When a bilayer of α-In2Se3-type Al2Te3 (fourfold side down) sliding from AbBcA BaAcB to AbBcA CbBaC stacking (stacking sequence read from the bottom up, capital letters denote anions) is calculated with r2SCAN+rVV10 (remark: not checked against measurements; rough, as the gap is nearly or fully closed; a change to the β form may be easier than sliding), the sliding barrier (out of AbBcA BaAcB stacking) is 18.53 meV per unit cell, the sliding barrier per area (out of AbBcA BaAcB stacking) is 1.282 meV/Å² and the sliding barrier (out of AbBcA CbBaC stacking) is 16.88 meV per unit cell.
When an antiparallel bilayer of SnS2 sliding from AbC AcB to AbC BaC stacking (under a vertical pressure of 2 GPa, sites lettered from the bottom, anions in capitals) is calculated with rev-vdW-DF2 (remark: not checked against measurements; this method probably binds layers somewhat too strongly), the sliding activation barrier E_a is 39.38 meV per unit cell and the barrier height per unit area along the sliding path is 3.365 meV/Å².
We ran r2SCAN+rVV10 on a bilayer of α-In2Se3-type Al2Se3 (fourfold side down) sliding from AbBcA BaAcB to AbBcA CbBaC stacking (stacking sequence read from the bottom up, capital letters denote anions) (remark: not checked against measurements; rough, as the gap is nearly or fully closed; a change to the β form may be easier than sliding) and found that its sliding barrier (out of AbBcA BaAcB stacking) is 14.51 meV per unit cell, its sliding barrier per area (out of AbBcA BaAcB stacking) is 1.193 meV/Å² and its sliding barrier (out of AbBcA CbBaC stacking) is 12.50 meV per unit cell.
When a parallel bilayer of BN sliding from Ab Bc to Ab Ca stacking (under a vertical pressure of 0.5 GPa, sites lettered from the bottom, anions in capitals) is calculated with rev-vdW-DF2 (remark: not checked against measurements; this method probably binds layers somewhat too strongly), the sliding activation barrier E_a is 4.83 meV per unit cell and the barrier height per unit area along the sliding path is 0.886 meV/Å².